Simulation summary

At the PBEsol level, CaGeMg [F4̄3m] shows a volume of 25.2 Å³ per atom.
In the lab, unstrained Ta2O5 (phase not stated) shows an electronic permittivity of 4.84 (refractive index squared) and a refractive index of 2.27 (at 488 nm). According to PBEsol, tantalum pentoxide [Pmmn] (+1.5% biaxial strain in the (001) plane) has a mean electronic relative permittivity of 5.428 and a long-wavelength refractive index (mean over directions) of 2.330.
According to r2SCAN+rVV10, PdTa [P4/mmm] has a density of states within about 0.2 eV of the Fermi level of 0.722 states/eV per atom, a mean Fermi velocity of 5.584 10⁵ m/s, a Drude plasma energy (mean over directions) of 6.641 eV, a Drude plasma energy (in the basal plane) of 6.650 eV, a Drude plasma energy (along c) of 6.623 eV and a resistivity times mean free path, ρλ (mean over directions) of 7.310 10⁻¹⁶ Ω m².
At the DSH level, ordered LiSn₀.₅Ge₀.₅SeS [Fmm2] shows a theoretical smallest direct gap of 2.468 eV.